Computed values

HSEsol run on Ba2OTe [P4/nmm] finished: electronic contribution to the dielectric constant = 4.81, wavenumber of the lowest optical phonon at the Γ point = 37 cm^-1, highest optical phonon frequency for q → 0 including the nonanalytic term = 444 cm^-1